Computed values

amorphous InGaZnO4 of low density (4.75 g/cm³), O atom (bonded to 1 Ga and 2 Zn; to 1 In, 1 Ga and 2 Zn without the defect; 3.61 Å from the defect) at interstitial H (charge -1; as a hydroxyl; nearest metals Ga at 2.3 Å, Zn at 2.5 Å, Ga at 2.7 Å, Ga at 2.8 Å and Zn at 3.0 Å) by DFT-r2SCAN (remark: not checked against measurements; a learned potential made the glass; it may ionize in a larger cell; metals trap two of the electrons, and in HSE06 such forms are almost never as stable as charge +1; includes a lasting rearrangement of the glass; without the cell's charged background, about 0.2 eV higher per unit of positive charge; with the core hole its sign may differ) → O 1s binding energy shift in the initial-state approximation, relative to the O mean in the pristine film -0.76 eV, initial-state ΔBE(O 1s) vs. the same atom without the defect -0.54 eV
Ga₂O₃ (amorphous), O atom (neighbours Ga at 1.95 Å (which has 3 O), Ga at 1.97 Å (5 O), Ga at 2.00 Å (4 O), Ga at 2.10 Å (5 O); 2.22 Å from the defect) at an O vacancy (charge 0; the missing O was bonded to 3 Ga; nearest metals Ga at 1.6 Å, Ga at 1.6 Å, Ga at 1.9 Å, Ga at 3.4 Å and Ga at 3.5 Å) by DFT-r2SCAN (remark: not checked against measurements; a learned potential made the glass; with the core hole its sign may differ) → O 1s binding energy shift in the initial-state approximation, relative to the O mean in the pristine film 1.00 eV, initial-state ΔBE(O 1s) vs. the same atom without the defect 0.97 eV